{"compound": "C18H26F12HgN2P2S2", "space_group": "P-1, triclinic", "method": "r2SCAN+rVV10", "conduction-band effective mass along the [110] axis [mₑ]": 0.69, "m_e* at 20° from [1−10] [mₑ]": 4.2}
{"compound": "La5Tc2O12", "space_group": "C2/m, monoclinic", "method": "r²SCAN", "electron effective mass along the a axis [mₑ]": 10, "electron m* (∥ b) [mₑ]": 11}